First-principles data

Within HISS, a Si dangling bond (backed by two O and one Si) near the interface of SiO2 on Si(110) (1.4 Å into the amorphous SiO2 from interface 1, total charge 0, reaction: Si-F + H2O → Si-OH + HF) (remark: one path at one site in one model; not checked against measurements) is found to have an energy of the reaction's starting structure, taking the isolated uncharged passivated site plus H₂O in vacuum as zero of -0.29 eV.